amorphous 1:3:2 indium-gallium-zinc oxide, Zn atom (neighbours O at 1.95, 2.01 and 2.08 Å; H at 1.63 Å; nearest metal Zn at 2.64 Å; 1.63 Å from the defect) at an O vacancy holding one H (charge +1; as H on metal; the missing O was bonded to 1 Ga and 3 Zn; nearest metals Zn at 1.9 Å, Zn at 1.9 Å, Ga at 2.4 Å, Zn at 3.0 Å and Ga at 3.4 Å); r2SCAN ΔSCF (remark: not checked against measurements; a learned potential made the glass; without the cell's charged background, about 0.2 eV higher per unit of positive charge); zinc 2p core-level binding energy minus its mean value in the film without defects: 0.58 eV
gallium zinc oxide (amorphous, 5 Ga per 1 Zn), O atom (neighbours Ga at 1.86 Å (which has 4 O), Ga at 1.93 Å (3 O), Ga at 1.94 Å (5 O); 2.71 Å from the defect) at an O vacancy holding one H (charge 0; as H on metal; the missing O was bonded to 2 Ga and 1 Zn; nearest metals Ga at 1.6 Å, Zn at 2.1 Å, Ga at 2.8 Å, Ga at 3.1 Å and Ga at 3.2 Å); HSE06 on r2SCAN geometries (remark: not checked against measurements; a learned potential made the glass; this form is never the stable one in HSE06); oxygen-17 isotropic hyperfine coupling (HFC): -109 MHz; smallest-magnitude principal value of the ¹⁷O hyperfine tensor: -96.0 MHz; principal ¹⁷O HFCC (middle in magnitude): -97.0 MHz; ¹⁷O hyperfine tensor eigenvalue of greatest magnitude: -134 MHz
180°-rotated PbBr2 homobilayer of CdI2 type in the AbC AcB stacking, stacking listed bottom to top, anions in uppercase; rev-vdW-DF2 (remark: not checked against measurements; sensitive to the choice of valence shells); interlayer separation measured between the facing planes of atoms: 2.954 angstrom
SiI2 on Ru/Si-terminated RuSi(110) (CsCl type) with 10.3 Si/nm² precoverage, 0.97 nm² surface supercell; rev-vdW-DF2; net charge of the adsorbed species by Bader analysis: -0.07 e; adsorbate-induced work function change: 0.06 eV; largest harmonic frequency of the adsorbed species: 368 cm⁻¹
hydroxylated monoclinic HfO2(-111), with 2.3 terminal OH, 2.3 bridging OH and 2.3 H2O per nm², reaction O-H* + GaMe3 → O-GaMe2* + CH4 (first ligand exchange), 1.31 nm² cell; transition-state theory on RPBE//r2SCAN+rVV10 (remark: r2SCAN+rVV10 missed its lab check on barriers); log10(rate/s⁻¹) per free site from the gas at 1 Torr, 100 °C: -9.9; log10(rate/s⁻¹) per free site from the gas at 1 Torr, 200 °C: -7.9; log10(rate/s⁻¹) per free site from the gas at 1 Torr, 300 °C: -6.5; log10(rate/s⁻¹) per free site from the gas at 1 Torr, 400 °C: -5.5
3C-gallium(III) phosphide, P vacancy neighboring H in an interstitial position (V_{P}–H_{i}), charge +1, spin 1/2, about Cs symmetry, nucleus: H with 1 Ga at 1.60 Å, part of the defect, 2.79 Å from the atom with the most spin; PBEsol on HSE06 geometries (remark: this charge is never the stable one); ¹H isotropic hyperfine coupling constant: 46.9 MHz; ¹H dipolar hyperfine coupling T (A∥ = a_iso + 2T): 4.95 MHz; spin-up minus spin-down electron count in the atom's Voronoi cell: 0.106 electrons
H interstitial in the interfacial region of amorphous Al2O3 on the (-201) surface of β-Ga2O3, 5.0 Å into the β-Ga2O3 from interface 2, bonded to 1 O at charge +1, bonded to 2 Ga at charge -1; TASK (remark: one site in one model; the same calculation in HSE06 missed its lab check); (+1/-1) charge-state transition level above the valence-band edge of β-Ga2O3: 3.71 eV
Ga:Hf0.5Zr0.5O2 in the antipolar Pbca phase, 12.5 cation% Ga, with compensating V_O on 3.12% of O sites, εxx = εyy = -2% referred to the polar phase's (001) plane, this phase's own lowest-energy orientation, one SQS realization, Hf14Zr14Ga4O62; DFT-LDA (remark: not checked against measurements); min(apc, bpc, cpc): 4.875 angstrom; intermediate pseudocubic lattice parameter: 5.088 angstrom; longest pseudocubic lattice parameter: 5.153 angstrom
a (111) superlattice of rock-salt MgO and ZnO, 1 and 1 cation planes in turn, stress-free, space group R-3m, pseudocubic axes a ≤ b ≤ c; DFT-LDA (remark: the same calculation in PBEsol on the r2SCAN+rVV10 structure missed its lab check); clamped-ion permittivity ε∞,a: 3.92; high-frequency dielectric constant along b: 3.92; electronic (ion-clamped) permittivity along c: 3.92
amorphous In-Ga oxide (In:Ga = 1:5), Ga atom (bonded to 5 O; 2.84 Å from the defect) at an O vacancy (charge +2; the missing O was bonded to 3 Ga; nearest metals Ga at 2.0 Å, Ga at 2.0 Å, Ga at 2.3 Å, Ga at 2.8 Å and Ga at 3.0 Å); r2SCAN meta-GGA (remark: not checked against measurements; a learned potential made the glass; without the cell's charged background, about 0.2 eV higher per unit of positive charge; with the core hole its sign may differ); initial-state ΔBE(Ga 1s) vs. the Ga mean in the defect-free film: 0.56 eV; initial-state chemical shift of the Ga 1s XPS binding energy from the same atom's defect-free value: 0.26 eV
2-atom Sn cluster on H-passivated Si(111) with one H per surface Si atom, lowest-energy structure found, unreacted with the surface; HSE06+D3(BJ)//r2SCAN+rVV10 (remark: the same calculation in r2SCAN+rVV10 missed its lab check; the intact adatom is only metastable; rests on an intact structure that is metastable against reacting with the surface); cluster binding energy per atom vs. separated adatoms on the surface (positive = bound): 0.79 eV; adatom detachment energy (one atom, final state an isolated adatom): 1.58 eV
pristine Ir(111), C atom (bonded to 3 H and O; one of 4 alike) of intact adsorbed Ti(OMe)4, θ = 0.98 nm⁻²; r2SCAN ΔSCF on r2SCAN+rVV10 geometries (remark: its lab check passed, but had no case like this); C 1s BE (vs. EF, one-point calibration to experiment): 285.95 eV
4H-silicon carbide, Sc at the Si position neighboring a native C interstitial (Sc_{Si}–C_{i}), Si(k) site, total magnetization 0 μ_B (q = -1) and 1 μ_B (q = -2); HISS (remark: such barriers missed their lab check, and real ones can be far lower); Eb,n (classical, CC diagram, q = -1 before capture): 0.01 eV; Eb (Marcus), electron capture, q = -1: 0.00 eV
F interstitial defect in a low-density amorphous InGaZnO4 network (5.24 g cm⁻³), mean value over the sites; HSE06 (relaxed in HSE06) + transition-state theory with r2SCAN prefactors (remark: a learned potential made the glass; not checked against measurements; a lower hop is often missed; one hop doesn't show how mobile it is); log₁₀ of the minimum-barrier F site-to-site hop rate (per s), charge -1, at 100 °C: 0.4; log₁₀ of the minimum-barrier F site-to-site hop rate (per s), charge -1, at 250 °C: 3.9; log₁₀ of the minimum-barrier F site-to-site hop rate (per s), charge -1, at 400 °C: 5.8
perovskite-type CaTiO3 in which neodymium replaces 6 of the calcium atoms and aluminum replaces 6 of the titanium atoms in 8 formula units, single SQS, zero stress, space group Pm, pseudocubic axes a ≤ b ≤ c; r2SCAN+rVV10 (remark: not checked against measurements; includes local shifts around the defects); average Ti polar off-centering along a: 0.000 angstrom; average b-axis polar displacement of titanium atoms: 0.047 angstrom; average Ti polar off-centering along c: 0.052 angstrom; ionic contribution to the polarization based on formal charges: 0.6 μC cm⁻²
(101) face of alpha-cristobalite SiO2 carrying 4.9 hydroxyls per square nanometre as single silanols, surface O atom (bonded to H and Si, and to Al of the adsorbate; 0.1 Å below the adsorbate-free surface's top heavy atom) beside the adsorbed product of the step O-AlEt2* + O3 → O-AlEt(CH2CH2-OOOH)* (earlier: AlEt3 monomer binds at O-H and loses Et as C2H6), θ = 0.61 nm⁻²; PBEsol ΔSCF on r2SCAN+rVV10 geometries (remark: its lab check passed, but had no case like this; the product may have lower forms); O 1s core-level binding energy (CLBE, from the surface's pre-adsorption vacuum level, aligned to one measured peak): 539.69 eV; O 1s relative binding energy (substrate line set to zero): 1.75 eV